Crystal, Symmetry, System, Method, Magnetic moment per atom [μB per atom], measured
monoclinic Cr3Se4, C2/m, -0.8% uniaxial strain along [010], DFT (LDA), 1.42, -
Fe2Pt3Ni3, Pmmm, -, DFT-PBEsol, 1.17, -
NiCO3, R-3c, spins alternating (10-10) planes, DFT-PBE, 0.00, -
CoFe, Pm-3m, -2% uniaxial strain along [111], WC, 2.20, "unstrained CoFe (CsCl type (B2), Pm-3m): saturation moment per atom 2.35 μB (atomically ordered)"